crystal	space group	theory	CdGaAsS–CdAlAsS mixing energy (R3m endmembers as reference) [meV atom⁻¹]
Cd4Al3GaAs4S4	R3m	HSE06	0.522